Within DFT (PBEsol), a neutral Bi vacancy in Au2Bi (Fd-3m) (24-atom cell) is found to have a density of states within about 0.4 eV of the Fermi energy of 0.319 states/eV per atom.